With mBEEF, we obtain for NiPt7 (Fm-3m) a theoretical band gap of 0.00 eV.

With MACE-MPA-0 (machine-learned potential), we obtain for Ge2SeTe (R3m) (R3m order with 55% unlike pairs) (remark: doubtful: it includes the strain energy of another functional's geometry) a formation energy of -0.13 eV/atom.